Within DFT (r2SCAN), Mn4GeSi3 (space group No. 146) is found to have a shear modulus of 100 GPa and a Young's modulus of 250 GPa.
Within DFT (r2SCAN), spinel CdAl2S4 (space group No. 227) is found to have a shear modulus of 36.3 GPa and a Young's modulus of 95.7 GPa.
Within DFT (r2SCAN), AuAlGeSe4 (space group No. 82) is found to have a shear modulus of 20 GPa and a Young's modulus of 53 GPa.
Within DFT (r2SCAN), FePd6 (space group No. 12) is found to have a shear modulus of 61 GPa and a Young's modulus of 165 GPa.
Sr2NbO4 (space group No. 139) was studied in DFT-PBEsol, where its shear modulus equals 65 GPa and its Young's modulus equals 170 GPa.
Within DFT (r2SCAN), Cu4B4TeSe7 (space group P1) is found to have a shear modulus of 54 GPa and a Young's modulus of 135 GPa.
Within DFT-PBEsol, HfTiNb2 (space group No. 216) is found to have a shear modulus of 16 GPa and a Young's modulus of 47 GPa.
KHf2V3O12 (space group No. 167) was studied in r²SCAN+U, where its shear modulus equals 38 GPa and its Young's modulus equals 101 GPa.
Within r²SCAN+U, Sr3WO6 (space group No. 88) is found to have a shear modulus of 52 GPa and a Young's modulus of 134 GPa.
Within r²SCAN+U, AlCrV2O8 (space group No. 2) is found to have a shear modulus of 81 GPa and a Young's modulus of 210 GPa.
Within DFT (r2SCAN), Gd3BiMnTi3O14 (space group No. 166) is found to have a shear modulus of 102 GPa and a Young's modulus of 263 GPa.
Within DFT (r2SCAN), BeAl31As32 (space group No. 215) is found to have a shear modulus of 39 GPa and a Young's modulus of 100 GPa.